Calculated properties

AlBN2 (R3m, #160); LAK; volume: 8 Å³ per atom
Si4VW (C2/m, #12), ε_biax = +1% in the (001) plane; GGA-PBE; lattice constant a: 8.544 Å; lattice constant b: 3.227 Å; lattice constant c: 6.325 Å; density: 7.140 g/cm³; mean distance to the nearest neighbour: 2.583 Å; shortest distance from V to its first shell of neighbours: 2.575 Å